Simulation summary

PBEsol ΔSCF on r²SCAN+rVV10 geometries gives a surface Hf atom (bonded to 5 O, and to F of the adsorbate; 1.0 Å below the adsorbate-free surface's top heavy atom) beside the adsorbed product of the step WF5* → WF4* + F* (earlier: WF6 dissociates at its bond to F) on clean (1̄11) face of HfO₂ in the monoclinic phase (at a coverage of 0.76/nm²) (remark: its lab check passed, but had no case like this; its calibration, in a metal, may not carry over; the product may have lower forms; less sure for a transition metal in a compound) a Hf 4f7/2 core ionization energy (relative to the vacuum level of the surface with no adsorbate, calibrated using one experimental peak) of 21.68 eV.